| Crystal | Case | Theory | Remark | Solute trapping energy relative to an interstitial site in bulk Cu, negative if trapped [eV] |
|---|---|---|---|---|
| N segregated at the Σ5 (210)[001] symmetric tilt grain boundary in fcc Cu | most stable interstitial site, one solute atom per 0.86 nm² | r²SCAN | this method missed its lab check | -0.78 |